Compound; Space group; Case; Method; Remark; E_surf [J m⁻²]
Cu2 O2 Ra1; I4_1/amd, No. 141; (103) face; r2SCAN meta-GGA; -; 0.66
ordered Hf0.5Zr0.5; P-6m2, No. 187; (11-21) face; r2SCAN meta-GGA; -; 1.97
Cl1 H1 N1 Pr1; P6_3mc, No. 186; (10-13) face; r2SCAN+rVV10; may be polar; 0.95
K2MnCr2S6; C2/m; (131) surface; r2SCAN meta-GGA; -; 0.43
Al1 Ge1 Zr4; I422, No. 97; (111) face; r2SCAN meta-GGA; -; 2.00
In4SbAs3; P-43m; (211) surface; r2SCAN+rVV10; -; 0.80
Ti1 V1 W2; Immm, No. 71; (011) face; r2SCAN meta-GGA; -; 3.09
Ge1 Pt5; C2/m, No. 12; (021) face; r2SCAN meta-GGA; -; 1.36
pyrochlore Tl2Pt2O7; -; (211) face; r2SCAN meta-GGA; may be polar; 1.83
ordered In0.5Al0.5N; Pna2_1, No. 33; (010) face; r2SCAN meta-GGA; -; 1.95
Cs1 Hg3 Pt1; Pm-3m, No. 221; (310) face; r2SCAN meta-GGA; -; 0.49
S1 Sb4 Te2; R-3m, No. 166; (0001) face; r2SCAN+rVV10; -; 0.18
Ga1 Nb1 Os2; Fm-3m, No. 225; (210) face; r2SCAN meta-GGA; -; 2.98
Ca2 Pd2 Sn1; C2/c, No. 15; (100) face; r2SCAN meta-GGA; -; 0.88
Ba2GeTe2Se2; P21/m; (011) surface; r2SCAN+rVV10; -; 0.33
Ge1 Ni6 Pr12; Im-3, No. 204; (100) face, non-spin-polarized; r2SCAN meta-GGA; -; 0.97